Relaxed structures from a DFT study of C on Si's site near the interface of SiO2 on 4H-SiC(11-20)

They can include metastable forms and reference structures, such as a clean host or a free molecule. Learned potentials proposed many of the starting structures, and made any amorphous part.

A periodic cell (C81H4O57Si105, charge +1, net moment 1 μB), relaxed in HSE06:
247
Lattice="10.6618 0 0 0 10.0772 0 0.455 0.5969 26.1351" pbc="T T T"
C 8.1 2.113 0.543
Si 2.795 0.152 0.632
C 2.821 2.076 0.599
C 6.41 9.518 0.621
Si 8.112 0.209 0.729
Si 4.568 5.187 0.736
C 4.545 7.075 0.667
Si 6.338 7.619 0.675
Si 1.018 2.635 0.777
Si 6.327 2.725 0.785
C 0.931 4.53 0.795
C 6.332 4.595 0.841
Si 9.919 5.352 0.803
C 10.045 7.22 0.752
C 1.074 9.513 0.761
Si 1.171 7.669 0.9
Si 9.016 2.728 2.147
Si 5.443 0.147 2.167
Si 0.121 0.17 2.231
Si 3.693 2.666 2.194
C 7.266 7.107 2.235
Si 9.042 7.771 2.242
C 3.669 9.615 2.205
C 9.009 9.657 2.242
C 5.456 2.035 2.273
C 0.114 2.054 2.271
C 3.68 4.55 2.255
C 9.023 4.619 2.285
Si 1.908 5.16 2.299
Si 7.246 5.224 2.325
Si 3.714 7.712 2.255
C 1.979 7.031 2.383
C 8.128 2.088 3.732
C 6.351 9.616 3.734
Si 2.795 0.167 3.752
Si 8.121 0.195 3.765
C 2.788 2.059 3.75
Si 1.007 2.679 3.799
Si 6.346 2.681 3.792
C 1.012 4.56 3.83
C 6.344 4.571 3.831
Si 4.574 5.199 3.789
Si 9.907 5.213 3.814
C 4.607 7.099 3.782
C 9.911 7.114 3.792
Si 1.03 7.719 3.828
Si 6.374 7.732 3.77
C 1.022 9.609 3.772
Si 0.127 0.168 5.309
Si 5.457 0.169 5.287
C 0.122 2.058 5.334
C 5.457 2.061 5.33
Si 3.679 2.683 5.296
Si 9.011 2.693 5.295
C 3.683 4.574 5.328
C 9.013 4.58 5.341
Si 1.91 5.203 5.342
Si 7.239 5.209 5.345
C 7.249 7.105 5.317
Si 3.694 7.724 5.307
Si 9.018 7.735 5.317
C 3.683 9.613 5.299
C 9.007 9.625 5.307
C 1.918 7.098 5.354
Si 2.791 0.169 6.835
Si 8.12 0.174 6.839
C 2.79 2.063 6.843
C 8.12 2.067 6.845
C 4.58 7.102 6.845
Si 6.352 7.731 6.838
C 6.344 9.619 6.839
Si 1.013 2.686 6.864
Si 6.344 2.689 6.862
C 1.018 4.574 6.88
C 6.349 4.578 6.885
Si 4.575 5.207 6.855
Si 9.907 5.21 6.86
C 9.909 7.106 6.856
Si 1.023 7.728 6.866
C 1.014 9.616 6.855
C 5.454 2.071 8.413
C 10.783 2.064 8.413
Si 3.676 2.687 8.377
Si 9.008 2.689 8.383
C 3.688 4.576 8.399
C 9.017 4.578 8.395
Si 1.912 5.207 8.402
Si 7.245 5.213 8.406
C 1.913 7.102 8.401
C 7.243 7.108 8.379
Si 3.687 7.728 8.367
Si 9.018 7.731 8.378
C 3.677 9.616 8.38
C 9.006 9.619 8.384
Si 10.783 10.248 8.386
Si 5.451 10.254 8.375
C 2.784 2.059 9.913
C 8.113 2.065 9.93
C 1.027 4.572 9.95
Si 4.587 5.21 9.919
Si 9.912 5.207 9.911
C 4.583 7.102 9.898
C 9.914 7.101 9.915
Si 1.021 7.727 9.921
Si 6.353 7.742 9.892
C 1.004 9.619 9.933
C 6.333 9.631 9.924
Si 2.78 10.244 9.91
Si 8.114 10.249 9.911
Si 1.007 2.684 9.952
Si 6.344 2.695 9.951
C 6.361 4.585 9.973
Si 3.663 2.671 11.441
C 9.025 4.571 11.448
C 7.273 7.127 11.418
Si 3.679 7.722 11.406
Si 9.047 7.738 11.44
C 5.453 2.102 11.525
C 10.764 2.072 11.519
Si 8.994 2.682 11.46
C 3.71 4.554 11.459
Si 1.934 5.202 11.47
Si 7.274 5.251 11.478
C 1.915 7.094 11.454
C 3.666 9.61 11.455
C 8.996 9.62 11.453
Si 10.772 10.25 11.469
Si 5.431 10.266 11.458
C 2.73 2.016 12.92
Si 9.981 5.205 12.919
C 4.611 7.043 12.881
Si 6.339 7.74 12.889
C 8.068 2.034 13.001
C 1.109 4.594 13.049
Si 4.542 5.184 12.995
C 9.941 7.075 12.977
Si 1.061 7.723 13.003
C 0.98 9.593 13.005
C 6.282 9.616 12.993
Si 2.748 10.216 12.99
Si 8.061 10.199 12.981
Si 1.005 2.687 13.073
Si 6.336 2.714 13.101
C 6.436 4.709 13.148
Si 3.557 2.571 14.436
Si 8.984 2.664 14.445
C 9.31 4.468 14.438
C 6.767 5.523 14.354
C 7.15 6.957 14.43
Si 3.831 7.684 14.39
C 2.06 7.191 14.526
Si 8.973 7.567 14.486
C 8.923 9.444 14.456
C 3.696 9.522 14.499
Si 10.653 10.131 14.507
C 5.362 2.042 14.604
C 10.718 1.953 14.602
C 3.715 4.483 14.573
Si 1.983 5.316 14.604
Si 5.436 10.2 14.588
H 8.454 9.826 15.37
O 6.403 5.08 15.522
H 2.878 2.095 15.658
O 4.723 7.231 15.725
O 9.622 6.829 15.826
O 6.216 9.387 15.793
O 3.021 9.473 15.793
O 5.508 2.714 15.887
Si 4.973 4.272 15.936
O 1.01 5.049 15.877
Si 10.054 5.25 15.929
O 0.51 9.388 15.858
O 8.437 2.303 15.959
O 0.321 2.357 15.984
Si 6.261 7.754 15.982
Si 1.767 8.38 15.969
Si 9.674 2.75 16.942
O 9.601 4.37 17.213
O 4.555 4.696 17.403
O 6.939 7.419 17.41
O 1.662 7.583 17.351
O 9.666 2.022 18.34
Si 7.162 8.069 18.912
Si 4.6 4.323 18.983
Si 1.706 7.801 18.954
O 8.586 8.846 18.962
O 5.843 8.978 19.106
O 3.943 2.893 19.228
O 3.257 8.129 19.229
O 0.582 8.901 19.323
O 6.146 4.306 19.402
O 3.863 10.508 19.595
O 3.779 5.403 19.823
O 1.406 6.474 19.831
Si 9.333 2.1 19.919
Si 4.417 9.044 19.857
Si 9.804 9.191 20.001
O 7.21 7.039 20.138
Si 3.344 1.783 20.22
O 7.794 2.462 20.174
O 1.743 1.941 20.252
O 9.671 0.642 20.464
O 10.219 3.189 20.703
Si 6.912 3.696 20.694
Si 2.497 5.71 20.763
Si 1.038 2.962 21.292
O 1.823 4.371 21.332
O 7.771 4.872 21.362
O 9.711 8.397 21.392
O 4.596 8.656 21.41
Si 7.188 6.351 21.605
O 3.757 1.843 21.774
O 5.855 3.253 21.8
O 3.037 6.606 22
O 5.666 6.374 22.161
Si 4.414 7.376 22.385
Si 5.017 2.22 22.69
O 8.105 7.019 22.747
O 1.035 2.329 22.787
Si 8.989 8.364 22.832
O 5.899 0.927 23.014
O 7.995 9.59 23.146
Si 7.193 0.664 23.947
O 4.39 7.892 23.91
O 8.075 2.025 23.963
O 10.136 8.291 23.975
O 4.526 2.902 24.054
O 10.039 3.761 24.064
Si 0.862 3.14 24.174
O 2.222 4.03 24.364
O 7.593 4.555 24.468
Si 8.647 3.301 24.774
Si 3.635 3.667 25.141
Si 3.954 8.346 25.387
Si 10.299 8.978 25.42
O 6.48 10.464 25.404
Si 7.769 5.785 25.535
O 7.449 7.405 25.491
O 3.866 9.982 25.499
O 9.144 10.107 25.547
O 0.767 2.453 25.642
O 4.319 5.089 25.555
O 0.962 9.952 25.556
O 9.377 5.636 25.706
O 2.469 7.741 25.72
H 6.008 2.883 25.758
H 1.91 5.527 26.06

A periodic cell (C81H4O57Si105), relaxed in HSE06:
247
Lattice="10.6618 0 0 0 10.0772 0 0.455 0.5969 26.1351" pbc="T T T"
C 8.097 2.111 0.545
Si 2.792 0.149 0.635
C 2.815 2.073 0.602
C 6.407 9.516 0.623
Si 8.108 0.207 0.733
Si 4.565 5.184 0.74
C 4.542 7.072 0.665
Si 6.335 7.617 0.679
Si 1.013 2.631 0.778
Si 6.323 2.723 0.788
C 0.927 4.527 0.798
C 6.33 4.592 0.842
Si 9.915 5.349 0.807
C 10.042 7.218 0.752
C 1.071 9.51 0.763
Si 1.168 7.666 0.902
Si 5.44 0.144 2.172
Si 0.118 0.167 2.236
Si 3.688 2.663 2.199
Si 9.011 2.725 2.153
C 7.263 7.104 2.236
Si 9.039 7.768 2.246
C 3.665 9.612 2.206
C 9.006 9.654 2.244
C 5.452 2.032 2.273
C 0.11 2.051 2.271
C 3.677 4.547 2.257
C 9.019 4.616 2.287
Si 1.904 5.157 2.304
Si 7.242 5.221 2.329
Si 3.711 7.708 2.257
C 1.976 7.027 2.384
C 8.124 2.084 3.732
C 6.348 9.613 3.735
Si 2.792 0.163 3.758
Si 8.118 0.191 3.77
C 2.784 2.055 3.752
Si 1.003 2.675 3.804
Si 6.341 2.678 3.796
C 1.009 4.557 3.832
C 6.34 4.568 3.831
Si 4.57 5.196 3.796
Si 9.903 5.21 3.82
C 4.604 7.095 3.783
C 9.908 7.111 3.792
Si 1.028 7.715 3.833
Si 6.371 7.728 3.776
C 1.019 9.605 3.774
Si 0.124 0.164 5.316
Si 5.454 0.164 5.294
C 0.119 2.055 5.334
C 5.453 2.056 5.328
Si 3.675 2.679 5.304
Si 9.007 2.689 5.301
C 3.679 4.57 5.33
C 9.01 4.576 5.341
C 7.246 7.101 5.318
Si 3.691 7.72 5.315
Si 9.016 7.73 5.323
C 3.68 9.609 5.301
C 9.005 9.621 5.308
Si 1.906 5.199 5.35
Si 7.235 5.204 5.351
C 1.915 7.095 5.356
Si 2.789 0.164 6.845
Si 8.118 0.169 6.846
C 2.786 2.059 6.845
C 8.116 2.063 6.844
C 4.577 7.097 6.847
Si 6.35 7.724 6.848
C 6.341 9.613 6.839
Si 1.008 2.682 6.871
Si 6.339 2.683 6.867
C 1.015 4.571 6.881
C 6.345 4.572 6.882
Si 4.571 5.202 6.866
Si 9.902 5.206 6.868
C 9.907 7.102 6.857
Si 1.021 7.723 6.875
C 1.012 9.612 6.856
C 5.448 2.061 8.406
C 10.779 2.062 8.413
Si 3.671 2.682 8.388
Si 9.003 2.686 8.389
C 3.683 4.571 8.402
C 9.013 4.574 8.396
Si 1.909 5.203 8.412
Si 7.237 5.206 8.412
C 1.912 7.099 8.403
C 7.241 7.101 8.38
Si 3.686 7.722 8.38
Si 9.016 7.726 8.388
C 3.675 9.611 8.384
C 9.004 9.615 8.383
Si 5.449 10.245 8.383
Si 10.781 10.245 8.395
C 2.78 2.056 9.919
C 8.107 2.061 9.924
Si 4.574 5.201 9.941
Si 9.913 5.205 9.921
C 4.581 7.095 9.902
C 9.915 7.099 9.916
Si 1.023 7.726 9.933
Si 6.354 7.727 9.909
C 1.004 9.617 9.934
C 6.333 9.619 9.923
Si 2.781 10.241 9.925
Si 8.111 10.245 9.917
Si 1.005 2.685 9.959
Si 6.332 2.684 9.952
C 1.027 4.573 9.95
C 6.348 4.572 9.959
C 9.024 4.57 11.44
C 7.275 7.101 11.418
Si 3.689 7.713 11.427
Si 9.041 7.734 11.447
C 8.997 9.618 11.448
C 5.438 2.08 11.509
C 10.761 2.074 11.515
Si 3.655 2.676 11.458
Si 8.991 2.682 11.46
C 3.699 4.558 11.485
Si 1.917 5.206 11.492
Si 7.261 5.213 11.479
C 1.918 7.101 11.461
C 3.665 9.605 11.464
Si 5.434 10.248 11.468
Si 10.772 10.254 11.474
C 2.718 2.031 12.941
C 4.628 7.034 12.889
Si 6.371 7.689 12.932
C 8.064 2.029 12.982
Si 4.61 5.168 13.029
Si 9.892 5.23 12.963
C 9.946 7.107 12.982
Si 1.058 7.739 13.009
C 0.98 9.618 13.014
C 6.297 9.591 12.987
Si 2.752 10.227 13.006
Si 8.063 10.21 12.977
Si 0.989 2.717 13.075
Si 6.337 2.709 13.069
C 1.039 4.612 13.054
C 6.459 4.649 13.123
Si 8.89 2.772 14.432
C 8.802 4.689 14.425
C 7.26 5.307 14.375
C 7.254 6.934 14.422
Si 3.843 7.66 14.397
Si 3.574 2.587 14.46
C 2.055 7.197 14.533
Si 8.976 7.645 14.489
C 3.711 9.505 14.5
C 8.938 9.508 14.457
Si 10.643 10.21 14.502
C 5.37 2.021 14.586
C 10.647 2.059 14.589
C 3.721 4.495 14.595
Si 1.943 5.318 14.598
Si 5.457 10.173 14.584
H 8.447 9.887 15.359
O 6.577 4.988 15.576
H 2.882 2.084 15.663
O 0.82 5.042 15.746
O 4.748 7.186 15.712
O 9.64 6.938 15.85
O 6.238 9.323 15.767
O 0.548 9.477 15.846
O 3.054 9.457 15.807
O 5.494 2.699 15.867
Si 5.107 4.316 15.889
Si 9.873 5.322 15.875
Si 6.309 7.671 15.927
O 8.399 2.338 15.951
O 0.279 2.415 15.983
Si 1.762 8.41 15.95
Si 9.628 2.803 16.927
O 9.518 4.42 17.183
O 1.644 7.611 17.337
O 4.636 4.702 17.372
O 6.949 7.388 17.4
O 9.635 2.081 18.333
Si 4.629 4.333 18.937
Si 1.701 7.81 18.934
Si 7.165 8.054 18.879
O 8.582 8.849 18.953
O 5.848 8.964 19.095
O 3.948 2.912 19.203
O 3.247 8.147 19.226
O 0.581 8.904 19.328
O 6.155 4.301 19.43
O 3.893 10.523 19.587
O 3.794 5.413 19.78
O 1.414 6.475 19.808
Si 4.424 9.048 19.84
Si 9.333 2.119 19.913
Si 9.798 9.201 19.985
O 7.224 7.043 20.13
Si 3.362 1.8 20.194
O 1.757 1.939 20.242
O 7.798 2.46 20.222
O 9.682 0.656 20.436
O 10.233 3.198 20.701
Si 6.918 3.704 20.718
Si 2.518 5.713 20.724
Si 1.055 2.968 21.276
O 1.849 4.372 21.306
O 7.785 4.883 21.373
O 9.704 8.422 21.388
O 4.598 8.666 21.4
Si 7.197 6.363 21.594
O 3.773 1.869 21.751
O 5.876 3.277 21.846
O 3.05 6.603 21.972
O 5.676 6.389 22.157
Si 4.417 7.383 22.369
Si 5.017 2.229 22.692
O 8.11 7.029 22.744
O 1.049 2.344 22.778
Si 8.988 8.376 22.826
O 5.889 0.928 23.018
O 7.99 9.596 23.151
Si 7.184 0.666 23.95
O 4.377 7.892 23.901
O 8.068 2.026 23.968
O 10.134 8.299 23.972
O 4.507 2.887 24.061
O 10.035 3.756 24.062
Si 0.862 3.144 24.169
O 2.218 4.041 24.369
O 7.592 4.555 24.47
Si 8.644 3.3 24.778
Si 3.628 3.666 25.146
Si 3.95 8.342 25.383
Si 10.296 8.978 25.422
O 6.475 10.463 25.407
Si 7.767 5.784 25.538
O 7.448 7.403 25.493
O 3.861 9.978 25.499
O 0.768 2.453 25.636
O 4.318 5.085 25.557
O 0.959 9.951 25.557
O 9.141 10.106 25.55
O 9.375 5.632 25.708
O 2.464 7.738 25.719
H 6.006 2.884 25.757
H 1.905 5.525 26.063

A periodic cell (C81H4O57Si105, charge -1, net moment 1 μB), relaxed in HSE06:
247
Lattice="10.6618 0 0 0 10.0772 0 0.455 0.5969 26.1351" pbc="T T T"
C 8.108 2.115 0.543
Si 2.803 0.15 0.633
C 2.831 2.074 0.596
C 6.418 9.522 0.621
Si 8.121 0.21 0.731
Si 4.575 5.188 0.734
C 4.551 7.076 0.662
Si 6.344 7.622 0.673
Si 1.029 2.635 0.778
Si 6.335 2.728 0.784
C 0.939 4.532 0.789
C 6.34 4.598 0.834
Si 9.926 5.354 0.801
C 10.053 7.222 0.751
C 1.08 9.514 0.757
Si 1.176 7.671 0.903
Si 9.025 2.73 2.149
Si 5.453 0.149 2.17
Si 0.131 0.173 2.232
Si 3.702 2.667 2.196
C 7.275 7.11 2.227
Si 9.051 7.774 2.243
C 3.678 9.617 2.201
C 9.02 9.66 2.239
C 5.466 2.038 2.267
C 0.125 2.057 2.269
C 3.689 4.552 2.251
C 9.033 4.622 2.278
Si 1.917 5.163 2.298
Si 7.255 5.227 2.321
Si 3.724 7.713 2.255
C 1.989 7.033 2.38
C 2.799 2.062 3.746
C 8.138 2.091 3.725
C 6.362 9.619 3.728
Si 2.806 0.17 3.756
Si 8.132 0.198 3.767
Si 1.018 2.682 3.802
Si 6.356 2.685 3.791
C 1.024 4.564 3.823
C 6.355 4.575 3.819
Si 4.585 5.202 3.79
Si 9.918 5.216 3.813
C 4.619 7.102 3.776
C 9.923 7.118 3.785
Si 1.042 7.722 3.83
Si 6.386 7.735 3.77
C 1.033 9.612 3.767
Si 0.14 0.173 5.313
Si 5.47 0.172 5.29
C 0.135 2.063 5.328
C 5.469 2.064 5.318
Si 3.692 2.688 5.301
Si 9.023 2.697 5.296
C 3.696 4.578 5.321
C 9.027 4.585 5.329
Si 1.923 5.207 5.344
Si 7.251 5.213 5.341
C 1.931 7.103 5.347
C 7.262 7.109 5.306
Si 3.707 7.728 5.312
Si 9.032 7.738 5.318
C 3.695 9.618 5.293
C 9.02 9.63 5.299
Si 2.806 0.174 6.842
Si 8.134 0.179 6.842
C 2.803 2.069 6.838
C 8.133 2.072 6.833
C 4.594 7.107 6.838
C 9.924 7.112 6.845
Si 6.368 7.734 6.842
C 1.028 9.622 6.847
C 6.358 9.623 6.828
Si 1.027 2.692 6.868
Si 6.356 2.693 6.86
C 1.034 4.581 6.869
C 6.364 4.582 6.864
Si 4.59 5.212 6.861
Si 9.922 5.216 6.859
Si 1.038 7.733 6.87
C 5.467 2.071 8.392
C 10.799 2.074 8.403
Si 3.692 2.694 8.386
Si 9.023 2.697 8.383
C 3.704 4.583 8.393
C 9.035 4.585 8.377
Si 1.931 5.215 8.404
Si 7.258 5.216 8.397
C 1.929 7.111 8.391
C 7.259 7.112 8.365
Si 3.704 7.733 8.377
Si 9.033 7.736 8.382
C 3.692 9.623 8.375
C 9.023 9.625 8.371
Si 5.467 10.255 8.38
Si 10.799 10.257 8.392
C 2.802 2.071 9.915
C 8.129 2.07 9.909
Si 6.355 2.697 9.942
C 1.054 4.587 9.935
C 6.373 4.582 9.925
Si 4.604 5.214 9.937
Si 9.936 5.215 9.908
C 4.598 7.108 9.892
C 9.933 7.11 9.902
Si 1.04 7.738 9.928
Si 6.371 7.739 9.904
C 1.023 9.631 9.924
C 6.35 9.631 9.91
Si 2.801 10.255 9.925
Si 8.128 10.254 9.912
Si 1.029 2.7 9.955
Si 9.015 2.694 11.449
C 9.048 4.578 11.412
C 1.937 7.118 11.448
C 7.281 7.111 11.402
Si 3.71 7.728 11.427
Si 9.048 7.741 11.442
C 9.015 9.628 11.434
C 5.463 2.09 11.488
C 10.789 2.089 11.505
Si 3.688 2.696 11.46
C 3.742 4.577 11.482
Si 1.959 5.222 11.478
Si 7.282 5.223 11.461
C 3.683 9.621 11.456
Si 5.453 10.26 11.47
Si 10.789 10.269 11.47
C 2.759 2.057 12.949
Si 9.949 5.243 12.919
C 4.641 7.056 12.891
Si 6.39 7.705 12.943
C 8.09 2.035 12.961
C 1.083 4.63 13.018
C 9.956 7.119 12.966
Si 1.059 7.762 12.996
C 0.997 9.642 13.004
C 6.313 9.609 12.98
Si 8.072 10.216 12.967
Si 2.778 10.256 13.005
Si 1.028 2.736 13.068
Si 6.356 2.707 13.06
C 6.497 4.632 13.091
Si 4.649 5.187 13.056
C 7.52 5.367 13.999
Si 8.924 2.775 14.405
C 8.867 4.679 14.355
C 7.29 6.848 14.356
Si 3.825 7.708 14.381
C 8.945 9.52 14.442
Si 3.623 2.62 14.48
C 2.038 7.231 14.508
Si 8.96 7.658 14.479
C 3.718 9.554 14.491
Si 10.649 10.221 14.494
C 5.427 2.074 14.621
C 10.68 2.07 14.574
C 3.715 4.531 14.6
Si 1.962 5.347 14.573
Si 5.518 10.113 14.661
H 8.429 9.875 15.341
H 2.925 2.126 15.684
O 0.829 5.056 15.709
O 4.582 7.225 15.73
O 6.248 9.095 15.694
O 5.693 2.938 15.767
Si 9.884 5.337 15.831
O 9.642 6.947 15.83
O 0.529 9.489 15.848
O 3.019 9.517 15.778
O 8.436 2.343 15.926
Si 1.759 8.436 15.936
O 0.312 2.422 15.971
Si 4.982 4.44 16.031
Si 6.243 7.216 15.979
O 6.158 5.491 16.231
Si 9.656 2.82 16.901
O 9.532 4.436 17.142
O 1.633 7.643 17.333
O 4.141 4.391 17.429
O 6.955 7.445 17.466
O 9.669 2.116 18.322
Si 1.698 7.783 18.932
Si 7.12 8.128 18.894
Si 4.47 4.176 18.973
O 8.567 8.881 18.994
O 5.802 9.067 19.131
O 3.286 7.959 19.228
O 6.032 4.351 19.349
O 4.105 2.669 19.364
O 0.602 8.907 19.357
O 3.554 10.34 19.697
O 1.346 6.467 19.822
Si 4.364 8.98 19.85
Si 9.279 2.132 19.88
O 3.615 5.168 19.899
Si 9.803 9.217 19.991
O 7.729 2.487 20.101
O 7.141 7.144 20.184
Si 3.281 1.693 20.305
O 1.719 2.073 20.279
O 9.659 0.68 20.426
Si 6.822 3.715 20.607
O 10.123 3.198 20.746
Si 2.393 5.691 20.792
Si 0.941 3.01 21.334
O 7.692 4.881 21.295
O 9.72 8.444 21.404
O 4.591 8.616 21.41
O 1.618 4.462 21.483
Si 7.148 6.366 21.586
O 5.796 3.229 21.74
O 3.711 1.731 21.86
O 3.003 6.599 21.994
O 5.643 6.346 22.202
Si 4.388 7.349 22.382
Si 5.006 2.205 22.678
O 8.107 7.001 22.728
O 0.988 2.305 22.805
Si 8.982 8.352 22.824
O 5.922 0.938 23.016
O 7.99 9.573 23.168
Si 7.206 0.667 23.95
O 4.367 7.88 23.908
O 8.102 2.021 23.965
O 4.551 2.914 24.047
O 10.124 8.276 23.98
O 10.049 3.781 24.089
Si 0.863 3.133 24.182
O 2.233 4.01 24.364
O 7.601 4.553 24.466
Si 8.655 3.302 24.779
Si 3.65 3.66 25.137
Si 3.954 8.342 25.384
Si 10.303 8.973 25.418
O 6.489 10.48 25.408
Si 7.773 5.789 25.528
O 7.448 7.408 25.483
O 3.871 9.979 25.496
O 9.152 10.108 25.549
O 4.322 5.087 25.555
O 0.967 9.948 25.55
O 0.771 2.448 25.651
O 9.38 5.65 25.705
O 2.469 7.739 25.722
H 6.019 2.891 25.753
H 1.919 5.526 26.053

A periodic cell (C81H4O57Si105, charge -2), relaxed in HSE06:
247
Lattice="10.6618 0 0 0 10.0772 0 0.455 0.5969 26.1351" pbc="T T T"
C 8.108 2.117 0.544
Si 2.803 0.152 0.636
C 2.83 2.076 0.597
C 6.418 9.523 0.625
Si 8.121 0.212 0.736
Si 4.575 5.189 0.739
C 4.551 7.078 0.662
Si 6.345 7.623 0.677
Si 1.028 2.637 0.783
Si 6.335 2.73 0.789
C 0.939 4.534 0.79
C 6.34 4.6 0.836
Si 9.925 5.355 0.806
C 10.053 7.224 0.751
C 1.08 9.516 0.758
Si 1.176 7.673 0.906
Si 0.132 0.174 2.237
Si 5.453 0.151 2.175
Si 3.702 2.669 2.201
Si 9.025 2.732 2.156
C 7.275 7.112 2.227
Si 9.052 7.775 2.247
C 3.678 9.619 2.202
C 9.02 9.662 2.24
C 5.465 2.039 2.268
C 0.124 2.058 2.27
C 3.69 4.554 2.252
C 9.033 4.624 2.28
Si 1.917 5.164 2.303
Si 7.255 5.228 2.327
Si 3.724 7.715 2.26
C 1.989 7.035 2.38
C 2.799 2.063 3.747
C 8.138 2.093 3.725
C 6.362 9.621 3.729
Si 2.807 0.171 3.762
Si 8.133 0.2 3.773
Si 1.018 2.684 3.808
Si 6.356 2.687 3.798
C 1.024 4.566 3.824
C 6.356 4.577 3.821
Si 4.586 5.203 3.798
Si 9.918 5.218 3.819
C 4.619 7.104 3.776
C 9.923 7.119 3.785
Si 1.043 7.724 3.836
Si 6.386 7.737 3.776
C 1.034 9.614 3.767
Si 0.139 0.174 5.32
Si 5.47 0.174 5.297
C 0.134 2.064 5.328
C 5.469 2.067 5.32
Si 3.692 2.69 5.308
Si 9.023 2.7 5.304
C 3.697 4.58 5.322
C 9.027 4.586 5.329
C 1.932 7.104 5.347
C 7.262 7.111 5.306
Si 3.708 7.729 5.319
Si 9.032 7.739 5.325
C 3.695 9.619 5.294
C 9.02 9.631 5.299
Si 1.924 5.208 5.351
Si 7.251 5.214 5.352
Si 2.806 0.176 6.85
Si 8.133 0.181 6.849
C 2.803 2.07 6.838
C 8.132 2.074 6.833
C 4.595 7.108 6.838
C 9.925 7.113 6.844
Si 6.369 7.734 6.85
C 1.028 9.623 6.847
C 6.358 9.625 6.828
Si 1.027 2.694 6.875
Si 6.356 2.699 6.871
C 1.035 4.582 6.869
C 6.367 4.586 6.868
Si 4.595 5.211 6.872
Si 9.921 5.216 6.867
Si 1.038 7.734 6.876
C 5.469 2.077 8.396
C 10.797 2.073 8.402
Si 3.695 2.699 8.394
Si 9.02 2.701 8.392
C 3.708 4.585 8.396
C 9.035 4.586 8.374
Si 1.937 5.214 8.412
Si 7.254 5.214 8.429
C 1.93 7.111 8.39
C 7.26 7.114 8.364
Si 3.704 7.732 8.385
Si 9.031 7.734 8.389
C 3.692 9.623 8.374
C 9.022 9.625 8.37
Si 5.467 10.263 8.387
Si 10.796 10.257 8.398
C 2.799 2.069 9.912
C 8.125 2.068 9.907
C 1.054 4.587 9.93
Si 9.933 5.208 9.912
C 4.598 7.108 9.89
C 9.931 7.108 9.901
Si 1.037 7.735 9.932
Si 6.37 7.738 9.908
C 1.021 9.628 9.922
C 6.346 9.632 9.906
Si 2.798 10.254 9.929
Si 8.122 10.257 9.916
Si 1.026 2.701 9.961
Si 6.359 2.728 9.958
C 6.397 4.601 9.957
Si 4.632 5.209 9.952
Si 9.014 2.693 11.448
C 9.073 4.552 11.397
C 1.937 7.115 11.444
C 7.276 7.135 11.399
Si 3.71 7.721 11.429
Si 9.041 7.742 11.447
C 9.015 9.631 11.432
C 5.455 2.084 11.483
C 10.79 2.082 11.504
Si 3.686 2.697 11.461
C 3.733 4.574 11.476
Si 1.957 5.218 11.48
C 3.68 9.616 11.453
Si 5.448 10.264 11.467
Si 10.787 10.268 11.473
Si 7.349 5.263 11.642
C 2.754 2.051 12.945
Si 9.918 5.238 12.918
C 4.64 7.046 12.888
Si 6.389 7.724 12.935
C 8.081 2.035 12.958
C 1.083 4.632 13.012
C 9.96 7.118 12.961
Si 1.056 7.755 12.994
C 0.997 9.636 13.003
C 6.303 9.62 12.976
Si 8.066 10.222 12.967
Si 2.776 10.25 13.005
Si 1.024 2.743 13.067
Si 6.334 2.7 13.065
C 6.422 4.576 13.102
Si 4.639 5.167 13.056
C 7.611 5.431 13.752
C 8.885 4.661 14.344
C 7.291 6.856 14.322
Si 8.919 2.784 14.398
Si 3.827 7.692 14.378
C 8.946 9.522 14.437
Si 3.615 2.61 14.478
C 2.036 7.221 14.507
Si 8.95 7.657 14.462
C 3.717 9.539 14.489
Si 10.647 10.222 14.49
C 5.414 2.043 14.626
C 10.677 2.067 14.571
C 3.694 4.522 14.605
Si 1.947 5.334 14.57
Si 5.513 10.106 14.662
H 8.428 9.876 15.336
H 2.91 2.11 15.677
O 0.816 5.058 15.712
O 4.592 7.205 15.724
O 6.25 9.091 15.692
O 5.668 2.909 15.779
Si 9.862 5.328 15.809
O 9.625 6.942 15.821
O 0.528 9.485 15.847
O 3.019 9.502 15.78
O 8.43 2.332 15.924
Si 6.261 7.176 15.942
Si 1.754 8.427 15.922
O 0.308 2.418 15.973
Si 4.987 4.428 16.004
O 6.18 5.46 16.2
Si 9.647 2.825 16.887
O 9.526 4.437 17.145
O 1.629 7.642 17.331
O 4.159 4.406 17.423
O 6.953 7.417 17.454
O 9.662 2.119 18.316
Si 1.693 7.783 18.922
Si 7.122 8.107 18.87
Si 4.481 4.194 18.96
O 8.565 8.871 18.988
O 5.807 9.049 19.125
O 3.276 7.969 19.235
O 4.096 2.696 19.372
O 6.041 4.353 19.357
O 0.599 8.907 19.36
O 3.587 10.354 19.685
O 1.347 6.468 19.821
Si 4.371 8.979 19.84
Si 9.281 2.133 19.87
O 3.636 5.194 19.892
Si 9.797 9.216 19.982
O 7.733 2.486 20.117
O 7.148 7.135 20.176
Si 3.29 1.697 20.3
O 1.721 2.051 20.284
O 9.653 0.678 20.419
Si 6.827 3.717 20.614
O 10.13 3.195 20.742
Si 2.404 5.695 20.781
Si 0.949 3.004 21.326
O 7.695 4.881 21.308
O 9.716 8.449 21.402
O 4.59 8.621 21.407
O 1.64 4.452 21.464
Si 7.15 6.369 21.581
O 5.8 3.233 21.75
O 3.715 1.731 21.858
O 3.004 6.599 21.994
O 5.645 6.353 22.2
Si 4.387 7.354 22.378
Si 5.006 2.207 22.68
O 8.106 7.007 22.727
O 0.991 2.312 22.805
Si 8.981 8.358 22.822
O 5.922 0.94 23.021
O 7.989 9.578 23.169
O 4.364 7.884 23.906
Si 7.207 0.671 23.954
O 8.102 2.025 23.967
O 4.546 2.913 24.049
O 10.123 8.282 23.98
O 10.049 3.783 24.09
Si 0.864 3.138 24.183
O 2.234 4.016 24.364
O 7.603 4.557 24.468
Si 8.656 3.305 24.784
Si 3.649 3.662 25.142
Si 3.954 8.344 25.386
Si 10.302 8.976 25.42
O 6.488 10.482 25.41
Si 7.773 5.791 25.533
O 7.448 7.41 25.484
O 3.87 9.981 25.496
O 9.15 10.11 25.55
O 0.773 2.452 25.65
O 4.324 5.089 25.555
O 0.965 9.953 25.55
O 9.381 5.653 25.706
O 2.467 7.744 25.72
H 6.023 2.896 25.753
H 1.918 5.528 26.055
